Simulation summary

Formula, Symmetry, System, Functional, Electron work function [eV]
YMg₅Rh₆, "Cmmm, No. 65", "(010) surface, top layer YMgRh₂, then Mg₂Rh₂", r2SCAN, 3.84